## the reaction CH3CH(CH3)OH* → CH3CH(CH3)O* + H* on Ru(0001) precovered with 1.3 hfac per nm², 1.59 nm² cell, hfac: hexafluoroacetylacetonate
RPBE//rev-vdW-DF2 results
remark: the barrier may be too high, as the path starts above the reactants' lowest state; any barrier to entering the layer is left out
transition-state level on the energy profile, with the gas-phase reactant as zero: 0.91 eV

## CH₃CH(CH₃)OH(ad) → CH₃CH(CH₂)OH(ad) + H(ad) on Cp/Mo(110) (Cp precoverage 2.3 × 10¹⁴ cm⁻²), slab area 1.75 × 10⁻¹⁴ cm² per cell
rev-vdW-DF2 results
remark: this method missed its lab check on clean surfaces' barriers; any barrier to entering the layer is left out
transition-state level on the energy profile, with the gas-phase reactant as zero: -0.07 eV

## the reaction C2H6* → 2 CH3* on Rh(100)
RPBE//rev-vdW-DF2 results
transition-state level on the energy profile, with the gas-phase reactant as zero: 2.24 eV